Calculated properties

AsSeCl (space group P3m1), +3% biaxial strain in the (0001) plane / DFT (LDA) (remark: without LO-TO splitting) / top optical phonon: 262 cm-1
tetragonal K2Na2Cd4Bi3As (space group I4mm, no. 107) / PET-OMat-S (machine-learned potential) / transverse speed of sound in a polycrystal: 0.822 km/s / elastic Debye temperature: 87.38 K
rhombohedral BaMgSe2 (space group R3m, no. 160) / MS2 / volume: 27 Å³/atom
tetragonal Zn2SnSe4 (space group I-4, no. 82) / MACE-MPA-0 (machine-learned potential) / lowest optical phonon at the zone centre (negative if imaginary): 65.02 cm⁻¹